Computed values

Q: What does HSE06 give for Cr adatom on a freestanding InSe monolayer (remark: such sites, shapes and spins missed their lab check)?
A: The Cr height above the top atomic layer in charge state +1 is 1.33 Å, the Bader charge of the Cr atom in charge state +1 is 0.78 e, the μ_spin, net, at charge 0 is 4 μB, the nearest-neighbour Cr–Se distance in charge state 0 is 2.46 Å, the Cr height above the top atomic layer in charge state 0 is 0.56 Å and the Bader charge of the Cr atom in charge state 0 is 0.79 e.